DFT results

DFT (r2SCAN) run on Cu (space group Fm-3m), Si-Ti pair (Si on Cu's site and Ti on Cu's site), 108-site supercell, 3.57 Å apart, on lattice sites 3.57 Å apart, sharing 4 host neighbours finished: shortest Ti-Cu interatomic distance = 2.57 Å, off-centre shift of titanium relative to its lattice site = 0.01 Å